crystal & symmetry & system & theory & remark & ΔE$_f$ [eV/atom] & measured \\
\hline
L12 Fe3Ga & Pm-3m & - & MACE-MPA-0 (machine-learned potential) & - & -0.09 & - \\
cuprite (red copper oxide) & - & - & MACE-MPA-0+D3(BJ) (machine-learned potential) & - & -0.40 & formation enthalpy = -169 kJ/mol (298 K) \\
CuAu$_7$ & Fm-3m, no. 225 & - & MACE-MPA-0 (machine-learned potential) & - & 0.01 & - \\
Hf$_4$S$_4$TeSe$_3$ & P1, no. 1 & - & r2SCAN+D3(BJ) & - & -1.65 & - \\
FeCo$_2$ & P-3m1, no. 164 & - & PBEsol & - & 0.05 & - \\
CdZnCl$_4$ & - & two-dimensional structure & PET-OMat-S (machine-learned potential) & - & -1.27 & - \\
orthorhombic molybdenum hemicarbide & - & - & optB88-vdW & doubtful: it includes the strain energy of another functional's geometry & -0.19 & formation enthalpy = -0.181 eV/atom (orthorhombic, 298 K) \\
Ti$_2$TaNbO$_8$ & Immm, no. 71 & - & LAK & doubtful: it includes the strain energy of another functional's geometry & -3.20 & - \\